Calculated properties

r2SCAN run on Ca3VO4 (space group P2/c) finished: calculated minimum direct band gap = 1.966 eV
HSE12s run on NaK2AgO2 (space group I4/mmm) finished: calculated minimum direct band gap = 2.770 eV
HSE06 run on MgCdZnS3 (space group P3m1), -1.2% biaxial strain in the (0001) plane finished: calculated minimum direct band gap = 2.699 eV
r2SCAN run on Li2BaSnTe2Se2 (space group Fmm2) finished: calculated minimum direct band gap = 1.494 eV
BEEF-vdW run on Pb3ZnSe2Te2 (space group R-3m), on the lattice of Pb3CdSe2Te2 finished: calculated minimum direct band gap = 0.506 eV
HSE06 run on ordered Ba0.25Sr0.75ClBr (space group I4mm) finished: calculated minimum direct band gap = 5.442 eV
mTASK run on ordered Sc0.4In0.4Ga0.2N (space group R3m) finished: calculated minimum direct band gap = 2.784 eV
LDA (VWN) run on BTe (space group Fmm2) finished: calculated minimum direct band gap = 2.302 eV
HSEsol run on ordered Sn0.5Ge0.5 (space group C2/m), at 6 GPa finished: calculated minimum direct band gap = 0.625 eV
HISS run on MgHg3ZnTe5 (space group R3m) finished: calculated minimum direct band gap = 0.862 eV
HSE06+D3(BJ) run on NSe2O (space group P-1) finished: calculated minimum direct band gap = 2.138 eV
rMGGAC run on AlNbO4 (space group F-43m), at 8 GPa finished: calculated minimum direct band gap = 6.033 eV
rVV10 run on Ge2STe (space group R3m), at 2 GPa finished: calculated minimum direct band gap = 0.668 eV
r2SCAN run on Mg3CdO4 (space group Pmmm), on the lattice of Mg3ZnO4 finished: calculated minimum direct band gap = 4.190 eV
DD-r²SCANH run on Cu2ZnSiS4 (space group Pc), +1.2% biaxial strain in the (100) plane finished: calculated minimum direct band gap = 3.211 eV; vs lab value: unstrained Cu2ZnSiS4 (wurtz-stannite, Pmn21): smallest direct gap = 3.48 eV (single crystal, E parallel to c, extrapolated to 0 K, piezoreflectance)
HSE06+D3 run on SiHF3 (space group Cmc2_1), at 3 GPa finished: calculated minimum direct band gap = 10.17 eV
HSE12 run on monoclinic As2Se3, +1.5% biaxial strain in the (010) plane finished: calculated minimum direct band gap = 2.568 eV; vs lab value: unstrained As2Se3 (phase not stated): smallest direct gap = 2.2 eV (single crystal, optical absorption and photoconduction)
PBEsol run on CdInGaSe2Te2 (space group C2), at 4 GPa finished: calculated minimum direct band gap = 0.945 eV
HSE06 run on Ba2Ag2S2Se (space group C2/m), +3% biaxial strain in the (001) plane, other dimensions held finished: calculated minimum direct band gap = 2.052 eV, ΔE vs. the undeformed cell = 14.57 meV atom⁻¹, average in-plane stress (tensile positive) = 2.527 GPa
GLLB-SC run on scheelite SrWO4, +0.75% uniaxial strain along [110] finished: calculated minimum direct band gap = 6.989 eV
TM run on Pb4CdS5 (space group I4/m) finished: calculated minimum direct band gap = 0.970 eV
optPBE-vdW run on MgAgInTe3 (space group Cm) finished: calculated minimum direct band gap = 0.300 eV
r2SCAN run on MgSiO3 (space group C2/m) finished: calculated minimum direct band gap = 5.782 eV; vs lab value: MgSiO3 (enstatite, Pbca): band gap = 8.8 eV (300 K, normal-incidence specular reflectance)
HSEsol run on Ga2CS (space group I-42d), -2.4% biaxial strain in the (100) plane finished: calculated minimum direct band gap = 2.238 eV